Computed values

Within DEVSIM, from AMSET on r2SCAN's bands, InAlO3 in P63/mmc (carriers: holes, level: amset, length: 16, thickness: 5, oxide: 1, gates: 2, supply: 0.7, off: -8) is found to have a pFET on-current I_on of 395 μA/μm.